PET-MAD-S 1.6 (machine-learned potential) run on Ti4CN (I-4m2), uniaxially strained by -2% along [100] finished: elastic strain energy = 5.781 meV atom⁻¹, uniaxial tensile stress (negative in compression) = -7.130 GPa
DFT (r2SCAN) run on SrTiO3 (Amm2), uniaxially strained by -1.5% along [001] (remark: doubtful) finished: elastic strain energy = 2.669 meV atom⁻¹, uniaxial tensile stress (negative in compression) = -4.543 GPa
DFT (r2SCAN) run on zinc-blende MnN (F-43m), +1% equibiaxial strain in (110) finished: elastic strain energy = 1.572 meV atom⁻¹, avg. in-plane stress (+ = tension) = 2.798 GPa
DFT (r2SCAN) run on Sr2HfTiO6 (Pmm2), +1.5% equibiaxial strain in (001) finished: elastic strain energy = 6.461 meV atom⁻¹, avg. in-plane stress (+ = tension) = 5.426 GPa
PET-OMAD-S (machine-learned potential) run on LiSbTe2 (R-3m), -2% biaxial strain in the (0001) plane finished: elastic strain energy = 4.822 meV atom⁻¹, avg. in-plane stress (+ = tension) = -1.434 GPa
DFT (PBE) run on Al3GaAs4 (P-43m), +4.5% equibiaxial strain in (111) finished: elastic strain energy = 40.75 meV atom⁻¹, avg. in-plane stress (+ = tension) = 5.680 GPa
MACE-MPA-0+D3(BJ) (machine-learned potential) run on Zn2NBr (Pnma), +1.2% biaxial strain in the (100) plane finished: elastic strain energy = 1.401 meV atom⁻¹, avg. in-plane stress (+ = tension) = 1.018 GPa
MACE-MPA-0 (machine-learned potential) run on Mn3Co3S8 (R-3m), -1.2% biaxial strain in the (0001) plane finished: elastic strain energy = 2.072 meV atom⁻¹, avg. in-plane stress (+ = tension) = -1.801 GPa
MACE-MPA-0 (machine-learned potential) run on Ni4In3Al3 (P2/m), uniaxially strained by +1.2% along [100] finished: elastic strain energy = 1.364 meV atom⁻¹, uniaxial tensile stress (negative in compression) = 2.224 GPa
PET-OMat-S (machine-learned potential) run on LaNdBi2 (R-3m), +1.5% equibiaxial strain in (0001) finished: elastic strain energy = 2.709 meV atom⁻¹, avg. in-plane stress (+ = tension) = 0.812 GPa
DFT (PBE) run on PbSnSeTe (P4/mmm), +3.6% biaxial strain in the (001) plane, other dimensions held finished: elastic strain energy = 25.68 meV atom⁻¹, avg. in-plane stress (+ = tension) = 3.345 GPa
SevenNet-0 (machine-learned potential) run on Ta6O13 (C2/m), (001) in-plane biaxial strain of +2.4%, no out-of-plane cell relaxation finished: elastic strain energy = 16.47 meV atom⁻¹, avg. in-plane stress (+ = tension) = 7.426 GPa
PET-OMat-S (machine-learned potential) run on CuCo2AlO4 (C2/m), -1% equibiaxial strain in (001) finished: elastic strain energy = 2.309 meV atom⁻¹, avg. in-plane stress (+ = tension) = -3.615 GPa
PET-OMAD-S (machine-learned potential) run on GeSi9 (R3m), under uniaxial strain of +1.6% in the [0001] direction, other dimensions fixed finished: elastic strain energy = 2.684 meV atom⁻¹, uniaxial tensile stress (negative in compression) = 2.621 GPa
DFT (PBEsol) run on Au2CuSn3 (C2/m), uniaxially strained by +1% along [010] (remark: doubtful) finished: elastic strain energy = 0.110 meV atom⁻¹
PBE+D3(BJ) run on In5Ga3Se5S3 (Pm), +2% equibiaxial strain in (001) finished: elastic strain energy = 5.489 meV atom⁻¹, avg. in-plane stress (+ = tension) = 1.659 GPa